DFT results

HSE06 gives the chlorine-titanium pair (Cl_C–Ti_Si) in 4H-carborundum [P63mc, #186] (4H polytype, charge 0, spin 1/2, on the quasi-cubic site of C and the quasi-cubic site of Si, about Cs symmetry, nucleus: Si with 4 C at 1.84 to 1.94 Å, 2.7 Å from the atom with the most spin, mean of 2 alike) (remark: the ground state is unsure) an integrated spin magnetization in the atom's Voronoi volume of 0.017 electrons, a PAW-sphere s spin population of the atom of 0.003 electrons, a l = 1 component of the spin population in the atom's PAW sphere of -0.002 electrons and an atomic d spin population ρ_d (PAW sphere) of 0.007 electrons.
DD-PBE0 on HSE06 geometries predicts that the scandium-copper pair (Sc_Hf–Cu_i) in monoclinic hafnium(IV) oxide [P21/c, #14] (charge +1, spin 1/2, about C1 symmetry, nucleus: Sc with 7 O at 2.05 to 2.33 Å and 1 Cu at 2.51 Å, part of the defect, 2.51 Å from the atom with the most spin) has an integrated spin magnetization in the atom's Voronoi volume of -0.005 electrons.
DD-PBE0 on HSE06 geometries gives the silicon-hydrogen pair (Si_Hf–H_i) in ordered Hf0.5Zr0.5O2 [Pc, #7] (polar orthorhombic phase, Hf and Zr in alternate (001) planes, charge 0, spin 1/2, about C1 symmetry, nucleus: Hf with 7 O at 2.09 to 2.28 Å, 3.17 Å from the atom with the most spin) (remark: this charge is never the stable one) an integrated spin magnetization in the atom's Voronoi volume of 0.003 electrons.